Fe₇Ir₆Sb₇ (space group R3) / DFT (r2SCAN) / enthalpy of formation -0.10 eV atom⁻¹
Ca₁₆PtS₁₅ (space group Im3̄m) / DFT (r2SCAN) / enthalpy of formation -2.35 eV atom⁻¹
RbGeCl3 (space group Pna21) / r²SCAN+rVV10 / enthalpy of formation -1.54 eV atom⁻¹
N₉V₇ (space group P6₃/mcm), non-spin-polarized / DFT (r2SCAN) / enthalpy of formation -0.99 eV atom⁻¹